First-principles data

formula & space group & functional & result \\
\hline
Zr$_3$Ga$_2$ & P4/mbm & DFT (r2SCAN) & fastest magnon speed 60 km/s \\
V$_2$Sb & I4/mmm & DFT (r2SCAN) & fastest magnon speed 83 km/s; slowest magnon speed 62 km/s \\